crystal & space group & system & method & remark & result \\
\hline
Eu₂OSe & R-3m, No. 166 & - & r2SCAN+rVV10 & - & mean Fermi velocity 1.376 10⁵ m/s; largest spin moment on one atom 6.537 μB \\
MgAg₆P₄ & P-6m2, No. 187 & - & revPBE & - & density of states within about 0.4 eV of the Fermi level 0.331 states/eV per atom \\
HgSnS₂ & P-6m2, No. 187 & - & rev-vdW-DF2 & - & volume 31.9 Å³ per atom \\
WC2 & P6422 & - & DFT-PBE & - & energy of formation 1.20 eV per atom \\
K₄ZnBiAs & R3m, No. 160 & +0.5% biaxial strain in the (10-10) plane & PET-OMAD-S (machine-learned potential) & without LO-TO splitting & top optical phonon 300 cm⁻¹ \\
CdMnSeTe & Cm, No. 8 & - & DFT-PBEsol & - & energy of formation -0.27 eV per atom \\
NaLi2CuS2 & P-6m2 & - & DFT-PBEsol & - & volume 15.1 Å³ per atom \\
Co₂Ni₃Si₁₀ & I4/mmm, No. 139 & -3% biaxial strain in the (001) plane & GFN1-xTB (tight binding) & - & energy relative to the unstrained cell 2.051 meV/atom; mean in-plane stress, positive in tension -0.216 GPa \\
PdNi₃ & Cmmm, No. 65 & - & DFT-PBEsol & - & volume 11.6 Å³ per atom \\
Tl₂Co₂B₂O₇ & P-31c, No. 163 & - & DFT-r2SCAN & - & net moment 0.00 μB per atom \\
InGaAl₂Se₆ & Cm, No. 8 & +1.2% biaxial strain in the (001) plane & DFT (LDA) & - & energy relative to the unstrained cell 1.670 meV/atom; mean in-plane stress, positive in tension 0.917 GPa \\
MnP-type iron monoarsenide & Pnma, No. 62 & +1.5% biaxial strain in the (001) plane & DFT-PBEsol & - & net moment 0.00 μB per atom \\